crystal & space group & case & theory & remark & result & experimental value \\
\hline
ruthenium platinum phosphide (RuPtP) & F$\bar{4}$3m & - & LDA & - & formation energy -0.5 eV per atom & - \\
SrO$_4$Br$_2$ & Ccce & - & r2SCAN+D3(BJ) & - & minimum optical phonon frequency ω$_{min}$ at the Γ point (imaginary modes negative) 74.62 cm-1 & - \\
magnesium cadmium zinc sulfide (Mg$_2$CdZnS$_4$) & P3m1 & - & PET-OMat-S (machine-learned potential) & - & arithmetic mean of the Voigt and Reuss shear moduli 20.63 GPa; isotropic Young's modulus in the Voigt–Reuss–Hill (VRH) scheme 55.21 GPa; C$_{11}$ 84.70 GPa; C$_{12}$ 44.46 GPa; C$_{13}$ 39.16 GPa; C$_{33}$ 96.51 GPa & - \\
intermetallic TaIrCu$_4$ & F$\bar{4}$3m & - & PBEsol & without LO-TO splitting & highest optical phonon frequency at Γ 404 cm-1 & - \\
intermetallic Tl$_4$Bi & P$\bar{3}$m1 & - & r2SCAN+SOC & - & volume per atom 31 A^3/atom & - \\
YNiHgSn2 & I-4m2 & - & SOGGA & - & volume per atom 22 A^3/atom & - \\
CsInSe & C2/m & - & PBEsol & without LO-TO splitting & highest optical phonon frequency at Γ 149 cm-1 & - \\
ScGaAlN3 & I4mm & +3% biaxial strain in the (110) plane & PBE0 & - & calculated E$_g$^dir 2.810 eV & - \\
ZnPInS$_4$ & Imma & - & HSE06 & - & calculated energy band gap 1.4 eV & - \\
magnesium boronitride & P4/mmm & -3% (001) biaxial strain, out-of-plane dimension fixed & N12-SX & - & calculated E$_g$^dir 1.881 eV & - \\
lead nickel nitride (Pb$_2$NiN$_2$) & I4/mmm & in the unit cell of Ca$_2$NiN$_2$ & PBEsol+DMFT & - & largest paramagnetic-state d-shell local moment at long times 0.090 μB; maximum instantaneous local moment of a d shell 0.931 μB; m*/m$_{band}$ 1.162 & - \\
MgTl$_2$SiTe$_4$ & I$\bar{4}$2m & -1.5% uniaxial strain parallel to [100] & PBEsol & - & energy relative to the unstrained structure 0.604 meV atom⁻¹; uniaxial stress σ (positive in tension) -0.433 GPa & - \\
PdCuSc2 & Fm-3m & - & r2SCAN & - & volume per atom 18 A^3/atom & - \\
CaScCu2Ge2 & P-3m1 & - & r2SCAN & - & DOS within ~0.2 eV of E$_F$ 0.404 states/eV per atom; Drude plasma energy ħω_p averaged over directions 3.525 eV; ħω_p,ab 3.826 eV; ω$_p$ ∥ c 2.829 eV; ρ$_{0λ}$ averaged over transport directions 19.62 10⁻¹⁶ Ω m²; bulk resistivity × MFP, basal plane 17.79 10⁻¹⁶ Ω m² & - \\
rock salt magnesium selenide & - & - & HSE06 & doubtful: it includes the strain energy of another functional's geometry & E − E(NiAs-type) -5.56 meV atom⁻¹ & - \\
Cd$_3$Zn$_2$S$_4$Se & R3m & - & r2SCAN & - & calculated energy band gap 1.2 eV & - \\
intermetallic CaYTiPt$_2$ & I$\bar{4}$m2 & in the unit cell of CaScTiPt$_2$ & PBEsol & - & ab-plane electron-phonon resistivity at room temperature 59.31 uOhm cm; ρ$_c$ (phonon-limited, 300 K) 67.28 uOhm cm; electron-phonon coupling strength λ 0.470; conduction-electron mean free path at room temperature 3.318 nm & - \\
Sc$_3$Al$_3$PNO$_6$ & Cm & - & PBEsol & - & ε$_∞$ (isotropic average) 5.820; polarization-averaged long-wavelength refractive index 2.412 & - \\
CuMo$_2$B$_2$ & Immm, No. 71 & - & optPBE-vdW & - & DOS within ~0.2 eV of E$_F$ 0.384 states/eV per atom & - \\
Heusler Co$_2$FeSn & - & - & HSE12s & - & DOS within ~0.2 eV of E$_F$ 0.409 states/eV per atom; spin polarization near E$_F$ -58.73 %; largest local spin magnetic moment μ$_{spin}$ 3.520 μB & - \\
HfCuSi2 & P4/nmm & +1.2% biaxial strain in the (001) plane & r2SCAN & - & cell parameter a 3.707 angstrom; unit cell dimension c 8.867 angstrom; density ρ 8.129 g/cm³; average nearest-neighbor distance ⟨d$_{NN}$⟩ 2.540 angstrom; min. Hf–1NN distance 2.749 angstrom; longest Hf–X distance (X = first-shell neighbor) 2.989 angstrom & unstrained HfCuSi2 (AsCuSiZr type, P4/nmm): a = 3.732, c = 8.99 Å (X-ray diffraction) \\
potassium zinc oxide (K$_2$ZnO$_2$) & I4/mmm & - & r2SCAN & - & formation energy -1.5 eV per atom & - \\
intermetallic MgHfIrTl & F$\bar{4}$3m & - & HSE06 & - & calculated energy band gap 1.1 eV & - \\
Sr5CaAg4Hg2 & C2/m & - & PET-OMat-S (machine-learned potential) & - & formation energy -0.4 eV per atom & - \\